Calculated properties

Formula; System; Functional; Remark; Work function of the unfunctionalized surface [eV]
bare Cu(111); ordered monolayer of the thiol C2H6S (R-SH → RS* + ½ H2, R = ethyl), 4.55 molecules per nm², 1 per cell; optB88-vdW on rev-vdW-DF2 geometries; "not checked against measurements; noisy by about 0.05 eV"; 5.10